At the r2SCAN+rVV10 level, Ge1 O4 Pb1 (I4_1md) shows a mean electron effective mass of 0.13 electron masses.

At the HISS level, At1 Cl2 Li3 (Imm2) shows a mean electron effective mass of 0.39 electron masses.

At the vdW-DF-cx level, K2 Pt3 Se4 (Fmmm) shows a mean electron effective mass of 0.54 electron masses.

At the HSEsol+SOC level, tetragonal LiYO2 shows a mean electron effective mass of 0.48 electron masses.

According to r2SCAN+D4+SOC, Cd2 Cs1 P2 Rb1 (P4mm) has a mean electron effective mass of 0.27 electron masses.

According to DFT-PBEsol, SnSiS2Se2 (C2) (remark: doubtful) has a mean electron effective mass of 0.31 electron masses.

At the DFT (r2SCAN) level, Bi2 Na3 Sb1 Te6 (C2/m) shows a mean electron effective mass of 0.16 electron masses.

At the TASK level, Al1 O3 Sc1 (P2_1/m) shows a mean electron effective mass of 3.25 electron masses.

According to DFT (LDA), Al3 As2 Sb1 (I-4m2) has a mean electron effective mass of 0.12 electron masses.

At the DFT (LDA) level, Ba2 Cl6 Mg1 (P-62m) shows a mean electron effective mass of 0.52 electron masses.

According to rVV10, Hf1 La2 Mg1 O6 (C2/m) has a mean electron effective mass of 1.24 electron masses.

According to DFT-PBEsol, Au1 Cl2 I1 K4 (P2/m) has a mean electron effective mass of 0.57 electron masses.